First-principles data

ZrTaGaC [No. 186] by GGA-PBEsol -> near-Fermi-level density of states (DOS, window half-width ≈ 0.4 eV) 0.312 states/eV per atom
Hg6Se5Te [No. 164] by vdW-DF-C09 (remark: doubtful) -> near-Fermi-level density of states (DOS, window half-width ≈ 0.4 eV) 0.391 states/eV per atom
ScRhCoSi2 [No. 119] by r²SCAN -> near-Fermi-level density of states (DOS, window half-width ≈ 0.4 eV) 0.443 states/eV per atom
CoCu6Al7 [P2/m], +1.5% biaxial strain in the (001) plane by LDA (remark: doubtful: the k-mesh, or the interpolation on it, may be too coarse) -> near-Fermi-level density of states (DOS, window half-width ≈ 0.4 eV) 0.275 states/eV per atom
Zr4Ti4CuAg3 [No. 8], +3% biaxial strain in the (010) plane by r²SCAN -> near-Fermi-level density of states (DOS, window half-width ≈ 0.4 eV) 0.813 states/eV per atom, energy difference ΔE with respect to the unstrained lattice 14.03 meV atom⁻¹, average in-plane stress (tensile positive) 3.838 GPa
IrGa4Al [No. 140], -1.2% biaxial strain in the (001) plane by N12 -> near-Fermi-level density of states (DOS, window half-width ≈ 0.4 eV) 0.365 states/eV per atom, energy difference ΔE with respect to the unstrained lattice 3.217 meV atom⁻¹, average in-plane stress (tensile positive) -2.588 GPa
Cu12Si5 [No. 155] by GGA-PBEsol -> near-Fermi-level density of states (DOS, window half-width ≈ 0.4 eV) 0.290 states/eV per atom
Pd6AuCu2Sn3 [Pmmm], -0.75% biaxial strain in the (010) plane by GGA-PBEsol -> near-Fermi-level density of states (DOS, window half-width ≈ 0.4 eV) 0.441 states/eV per atom, energy difference ΔE with respect to the unstrained lattice 0.802 meV atom⁻¹, average in-plane stress (tensile positive) -1.112 GPa
Cu2ZnO4 [No. 227] by GGA-PBEsol -> near-Fermi-level density of states (DOS, window half-width ≈ 0.4 eV) 0.547 states/eV per atom, spin polarization near EF 16.99 %, largest local magnetic moment (spin contribution) 0.770 μ_B, relative energy E_rel (reference: I41/a structure) 15.97 meV atom⁻¹
Sb3Te4 [No. 176] by LDA (remark: doubtful: it relaxed to a cell whose proportions differ from the given one's by over 8%) -> near-Fermi-level density of states (DOS, window half-width ≈ 0.4 eV) 0.523 states/eV per atom
Ga3Al4N3As4 [No. 44], +2.25% shear strain between [010] and [001] by GGA-PBEsol -> near-Fermi-level density of states (DOS, window half-width ≈ 0.4 eV) 0.136 states/eV per atom, energy difference ΔE with respect to the unstrained lattice 1.571 meV atom⁻¹, τ_shear 1.329 GPa
Sb4MnSe8 [R-3m], on the lattice of Ti4MnSe8 by vdW-DF-cx -> near-Fermi-level density of states (DOS, window half-width ≈ 0.4 eV) 0.371 states/eV per atom, spin polarization near EF 1.29 %, largest local magnetic moment (spin contribution) 2.904 μ_B